First-principles data

Crystal; Space group; Case; Method; Phonon frequency at 50% of cumulative κ_lat (grain size 100 nm) [cm^-1]; Phonon frequency at 90% of cumulative κ_lat (grain size 100 nm) [cm^-1]
CdCe2O2Se2; #137; at 600 K; r²SCAN; 65; 361
MgZn2WN4; I-42m; at 600 K; r²SCAN; 85; 142
AlFeLa3S7; #173; at 300 K; r²SCAN; 41; 140
indium monoxide; #139; at 300 K; r²SCAN; 73; 350